First-principles data

compound & system & functional & remark & quadrupole coupling C_Q of ¹⁷O [MHz] \\
\hline
amorphous InGaZnO4 (cooled at 3 K/ps) & O atom (bonded to 1 In, 1 Ga and 1 Zn; 3.31 Å from the defect) at interstitial H (charge -1; as H on metal; nearest metals Zn at 1.6 Å, Zn at 1.8 Å, Ga at 3.0 Å, Zn at 3.4 Å and Zn at 3.4 Å) & LAK on r2SCAN geometries & such values missed their lab check; a learned potential made the glass; usually not the lowest form at this charge; includes a lasting rearrangement of the glass & 4.09 \\